With r2SCAN+rVV10, we obtain for the reaction O-H* + InCp → O-In* + CpH (first ligand exchange) on hydroxylated rutile SnO2(110), with 4.7 terminal OH and 4.7 bridging OH per nm² (1.29 nm² cell) (remark: sensitive to the slab's thickness) a R(H-C) in the transition-state geometry, new bond of 1.39 Å, a R(In-O) in the transition-state geometry, new bond of 2.26 Å, a TS bond length of the O–H bond that is cleaved of 1.22 Å, a TS bond length r(In–C), shortest of 5 bonds broken in the reaction of 2.84 Å, a TS bond length r(In–C), longest of 5 bonds broken in the reaction of 4.27 Å and a lower bound on the size of the imaginary frequency along the reaction coordinate at the TS of 1124 cm-1.
Calculations on the reaction AsH3(g) + CH3* → AsH2* + CH4(g) (exchange with a surface group; the molecule's H atom bonds to the surface group's C atom, and the rest of the molecule stays on the surface) at a surface In atom at the trench's edge on otherwise clean (001) surface of InAs in the β2(2×4) structure (neighbouring As capped by H, 2.96 nm² simulation cell) with r2SCAN+rVV10 yield a R(H-C) in the transition-state geometry, new bond of 1.45 Å, a TS bond length of the As–H bond that is cleaved of 1.81 Å, a TS bond length of the In–C bond that is cleaved of 2.38 Å and a lower bound on the size of the imaginary frequency along the reaction coordinate at the TS of 1168 cm-1.
With r2SCAN+rVV10, we obtain for the reaction NH3(g) + CH3* → NH2* + CH4(g) (exchange with a surface group; the molecule's H atom bonds to the surface group's C atom, and the rest of the molecule stays on the surface) at a surface Ga atom on otherwise H-terminated GaN(0001) slab with its in-plane lattice constants strained by −3.0% (H-covered to 0.75 monolayer, next to an H-covered Ga, 0.99 nm² periodic surface cell) a R(H-C) in the transition-state geometry, new bond of 1.25 Å, a TS bond length of the N–H bond that is cleaved of 1.57 Å, a TS bond length of the Ga–C bond that is cleaved of 2.26 Å and a lower bound on the size of the imaginary frequency along the reaction coordinate at the TS of 755 cm-1.